At the SevenNet-0 (machine-learned potential) level, a neutral Te vacancy in LiLuTe2 [P-3m1] (36-atom cell, from the pure elements) shows an E$_{form}$ of 2.73 eV. According to PET-OMAD-S (machine-learned potential), V$_{\mathrm{Ge}}$[0] (next to 2 Hf, 3 Pd and 4 Sc) in Sc$_2$HfPd$_3$Ge$_3$ [Amm2] (36-atom supercell, referenced to the pure elements) has an E$_{form}$ of 2.94 eV. At the r2SCAN meta-GGA level, V$_{\mathrm{Cl}}$[0] in cesium hexachloroplumbate(IV) (Cs$_2$PbCl$_6$) [P$\bar{3}$] (27-atom supercell, referenced to the pure elements) shows an E$_{form}$ of 1.08 eV. At the SevenNet-0 (machine-learned potential) level, V$_{\mathrm{Bi}}$[0] in MgBi$_2$Te$_4$ [R$\bar{3}$m] (28-atom supercell, referenced to the pure elements) (remark: doubtful: it includes the strain energy of another functional's geometry) shows an E$_{form}$ of 1.26 eV. According to optB88-vdW, V$_{\mathrm{In}}$[0] (site 3 of 4) in In$_4$N$_3$As [P3m1] (32-atom supercell, referenced to the pure elements) (remark: doubtful: it includes the strain energy of another functional's geometry) has an E$_{form}$ of -0.40 eV. At the PET-MAD-S 1.6 (machine-learned potential) level, a neutral Pt vacancy (next to 12 Pt) in Pt7Al [Fm-3m] (32-atom cell, Al-rich) shows an E$_{form}$ of 0.82 eV. At the r2SCAN meta-GGA level, V$_{\mathrm{Ta}}$[0] (site 3 of 4) in Zr$_3$Ta$_4$C$_7$ [P1] (42-atom supercell, referenced to the pure elements) shows an E$_{form}$ of 5.52 eV. At the DFT (PBEsol) level, V$_{\mathrm{Al}}$[0] in Ti$_2$MnFeRh$_2$Al$_2$ [P$\bar{4}$m2] (32-atom supercell, referenced to the pure elements) shows an E$_{form}$ of 4.26 eV. According to r2SCAN-L, a neutral Ga vacancy (site 5 of 5) in Ga5N2P3 [Cm] (30-atom cell, from the pure elements) (remark: doubtful: it includes the strain energy of another functional's geometry) has an E$_{form}$ of 3.06 eV. At the PET-OMat-S (machine-learned potential) level, a neutral Ti vacancy (13-fold site) in Ti3IrCo2 [P4/mmm] (24-atom cell, from the pure elements) (remark: doubtful: a label or description may not fit the structure that was computed) shows an E$_{form}$ of 2.20 eV. At the vdW-DF2 level, V$_{\mathrm{In}}$[0] (site 5 of 5) in In$_5$Al$_3$PSb$_7$ [Pm] (32-atom supercell, referenced to the pure elements) (remark: doubtful: it includes the strain energy of another functional's geometry) shows an E$_{form}$ of 0.40 eV. According to r2SCAN meta-GGA, V$_{\mathrm{Mn}}$[0] in MnIr$_3$Al$_2$ [P4/mmm] (24-atom supercell, referenced to the pure elements) has an E$_{form}$ of 2.76 eV.